Computed values

Rb4ScCr2F12 [Cm, #8] by r²SCAN+U → transport spin polarization for the optimal current direction 0.0 %, max. AM spin splitting 0.00 eV, average AM spin splitting 0.000 eV
perovskite LiNiH3 by r2SCAN → transport spin polarization for the optimal current direction 0.0 %, max. AM spin splitting 0.00 eV, average AM spin splitting 0.000 eV
NaMnAs [P4/nmm] by r2SCAN → transport spin polarization for the optimal current direction 0.0 %, max. AM spin splitting 0.00 eV, average AM spin splitting 0.000 eV
Fe2O(AsO4) [Pnnm, #58] by r²SCAN+U → transport spin polarization for the optimal current direction 0.0 %, max. AM spin splitting 0.00 eV, average AM spin splitting 0.000 eV, stabilization energy of the best altermagnetic state over the best non-altermagnetic state -23.9 meV per magnetic atom
NaMnN2 [I-42d, #122] by r2SCAN → transport spin polarization for the optimal current direction 0.0 %, max. AM spin splitting 0.00 eV, average AM spin splitting 0.000 eV, stabilization energy of the best altermagnetic state over the best non-altermagnetic state -113.3 meV per magnetic atom
BiCoO(AsO4) [P-1, #2] by r²SCAN+U → transport spin polarization for the optimal current direction 0.0 %, max. AM spin splitting 0.00 eV, average AM spin splitting 0.000 eV
K2Cu3FeS4 [P42/nnm, #134] by r2SCAN → transport spin polarization for the optimal current direction 0.0 %, max. AM spin splitting 0.00 eV, average AM spin splitting 0.000 eV
Rb3TiCl4F2 [I4/mmm, #139] by r²SCAN+rVV10 → transport spin polarization for the optimal current direction 0.0 %, max. AM spin splitting 0.00 eV, average AM spin splitting 0.000 eV
TlCuMn2Te3 [Amm2, #38] by r²SCAN+rVV10 → transport spin polarization for the optimal current direction 0.0 %, max. AM spin splitting 0.00 eV, average AM spin splitting 0.000 eV, stabilization energy of the best altermagnetic state over the best non-altermagnetic state -21.4 meV per magnetic atom
TiF3 [C2/c, #15] by r²SCAN+U → transport spin polarization for the optimal current direction 0.0 %, max. AM spin splitting 0.00 eV, average AM spin splitting 0.000 eV, stabilization energy of the best altermagnetic state over the best non-altermagnetic state -11.3 meV per magnetic atom
Mn2Fe3F15 [C2, #5] by r²SCAN+U → transport spin polarization for the optimal current direction 0.0 %, max. AM spin splitting 0.00 eV, average AM spin splitting 0.000 eV, stabilization energy of the best altermagnetic state over the best non-altermagnetic state -5.0 meV per magnetic atom
La2NiFeO6 [P21/c, #14] by r²SCAN+U → transport spin polarization for the optimal current direction 0.0 %, max. AM spin splitting 0.00 eV, average AM spin splitting 0.000 eV, stabilization energy of the best altermagnetic state over the best non-altermagnetic state -11.7 meV per magnetic atom